| formula | space group | method | bulk modulus [GPa] |
|---|---|---|---|
| ZnCdSn2O6 | R3, No. 146 | AM05 | 139 |
| InGaAlAs3 | P3m1, No. 156 | DFT-PBEsol | 66 |
| In6AlGaN8 | Cm, No. 8 | SevenNet-l3i5 (machine-learned potential) | 139 |
| Ge2SnSiO8 | Pm, No. 6 | MACE-MPA-0+D3(BJ) (machine-learned potential) | 223 |